Crystal & Space group & Case & Functional & Result \\
\hline
Mg3Zn2O5 & #71 & - & r2SCAN & lattice constant a 2.995 Å; lattice constant b 4.225 Å; lattice constant c 14.95 Å; density 4.980 g/cm³; mean distance to the nearest neighbour 2.098 Å; shortest distance from Zn to its first shell of neighbours 2.113 Å \\
Zr8Co2NiPd & #89 & - & r2SCAN & lattice constant a 6.444 Å; lattice constant c 5.404 Å; density 7.494 g/cm³; mean distance to the nearest neighbour 2.708 Å \\
La2Ru2GeSi & #99 & at 8 GPa & r2SCAN & lattice constant a 4.213 Å; lattice constant c 6.769 Å; density 8.025 g/cm³; mean distance to the nearest neighbour 2.626 Å; shortest distance from Ge to its first shell of neighbours 2.479 Å; longest distance from Ge to its first shell of neighbours 2.479 Å \\
Ti2RhPtGa2 & P-6m2 & - & r2SCAN & lattice constant a 4.388 Å; lattice constant c 5.336 Å; density 9.949 g/cm³; mean distance to the nearest neighbour 2.555 Å \\